DFT results

[r2SCAN+rVV10] H-terminated Si(100)-(2×1) (one H per dimer atom), O atom (in C5H13AlO; bonded to C and Al, and to Si of the surface) of reacted AlMe2(OiPr) (inserted into a surface Si-Si bond), coverage 0.85 × 10¹⁴ cm⁻² (remark: other products may be lower): O-C bond distance = 1.50 Å, O-Al bond distance = 1.92 Å, adsorbate–substrate bond distance d(O–Si) = 1.72 Å, height above the topmost non-hydrogen atom of the adsorbate-free surface = 1.6 Å
[r2SCAN+rVV10] clean (100) surface of germanium with p(2×2) ordering of buckled dimers, O atom (in C5MoO5; bonded to C; one of 5 alike) of reacted Mo(CO)6 (split into C5MoO5 (on Ge) and CO (on Ge)), coverage 0.78 × 10¹⁴ cm⁻² (remark: other products may be lower): O-C bond distance = 1.14 Å, height above the topmost non-hydrogen atom of the adsorbate-free surface = 2.9 Å
[HSE06 at r2SCAN's lattice] 4H-silicon carbide, O_i–As_Si, 4H polytype, +1 charge state, C1 symmetry: O–C bond length at the defect = 1.371 Å
[r2SCAN+rVV10] silylated SiO2 (α-cristobalite, (101) face) with 2.4 –OSi(CH₃)₃ and 2.4 residual OH per nm², O atom (in CO2; bonded to C, and to Si of the surface; accepting an H bond from O) of reacted CO2 (turned into C2H3O2 (with CH3 from the slab, on Si)), coverage 0.61 × 10¹⁴ cm⁻² (remark: one of several forms of this termination; other products may be lower): O-C bond distance = 1.36 Å, adsorbate–substrate bond distance d(O–Si) = 1.71 Å, H···A distance as acceptor A in O–H···A = 1.79 Å, height above the topmost non-hydrogen atom of the adsorbate-free surface = -1.4 Å
[r2SCAN+rVV10] bare Ru(0001), O atom (in CO; bonded to C) of reacted W(CO)6 (split into C5O5W (on Ru) and CO (on Ru)), coverage 0.99 per nm² (remark: other products may be lower): O-C bond distance = 1.18 Å, height above the topmost non-hydrogen atom of the adsorbate-free surface = 2.7 Å
[r2SCAN+rVV10] bare CoSi2(111) slab whose topmost trilayer is Si–Co–Si, O atom (in CO; bonded to C) of reacted Mo(CO)6 (split into C5MoO5 (on Co and Si) and CO (on Co)), coverage 0.91 × 10¹⁴ cm⁻² (remark: other products may be lower): O-C bond distance = 1.15 Å, height above the topmost non-hydrogen atom of the adsorbate-free surface = 2.6 Å
[r2SCAN+rVV10] aminated m-HfO2(001) with 3.8 bridging NH2/nm² and 3.8 bridging OH/nm², O atom (bonded to C, and to 2 Hf of the surface) of intact adsorbed acetic acid, coverage 0.95 × 10¹⁴ cm⁻² (remark: the surface is metastable, as it has a lower form; at best metastable, as a reacted form is lower; a bond of the surface opens): O-C bond distance = 1.38 Å, min. O-Hf bond length (to surface) = 2.13 Å, longest O–Hf bond length to the surface = 2.14 Å, height above the topmost non-hydrogen atom of the adsorbate-free surface = -0.2 Å
[r2SCAN+rVV10] non-crystalline Al2O3 carrying 7.2 OH per nm² of surface, O atom (bonded to C) of intact adsorbed CoCp(CO)2, coverage 0.90 × 10¹⁴ cm⁻² (remark: one small patch, and a learned potential made the glass; the surface is metastable, as it has a lower form): O-C bond distance = 1.15 Å, height above the topmost non-hydrogen atom of the adsorbate-free surface = 2.9 Å